Ni8B3C in P422, -1.2% biaxial strain in the (110) plane by HISS -> calculated Eg 0.0 eV
In₅GaAs₆ in No. 156 by PET-OMAD-S (machine-learned potential) -> ΔHf -0.2 eV/atom
ordered Ge₁.₅Si₁.₅C in No. 6, +1.5% equibiaxial strain in (001) by SCAN+rVV10 -> near-Fermi-level density of states (DOS, window half-width ≈ 0.2 eV) 0.127 states/eV per atom
ordered MoReS₁.₅Te₂.₅ in No. 156 by r2SCAN+rVV10 -> net magnetic moment μ 0.1 μB/atom
Zr₃Bi₂Sb in No. 63 by PET-OMAD-S (machine-learned potential) -> ΔHf -0.6 eV/atom
TaIr₂ in No. 227 by DFT-PBEsol -> ν (Hill average) 0.310, longitudinal sound velocity vl (polycrystalline) 5.075 km s⁻¹, polycrystalline transverse sound velocity 2.664 km s⁻¹, Debye characteristic temperature from elastic data 354.3 K
RbKCdO₂ in No. 107, +3% biaxial strain in (001), no Poisson relaxation by mBEEF (remark: doubtful) -> directionally averaged hole effective mass (harmonic mean) 2.891 m_e
ordered Mg₀.₄Hg₀.₆S in No. 119 by WC -> calculated Eg 0.6 eV
MgZr₃N in No. 221 by DFT-PBEsol -> ΔHf -0.8 eV/atom
RhAl in P213 by DFT-PBEsol -> G_VRH 88.75 GPa, Hill Young's modulus EH 231.2 GPa, stiffness matrix element C11 309.5 GPa, stiffness matrix element C12 137.6 GPa, stiffness matrix element C44 90.67 GPa, ν (Hill average) 0.302
Ag₂CuAu₉ in No. 12, +1.5% equibiaxial strain in (100) by EAM (force field) -> volume per atom 17 Å³/atom
HfW₂S₈ in No. 164 by r2SCAN+D3(BJ) -> ΔHf -0.7 eV/atom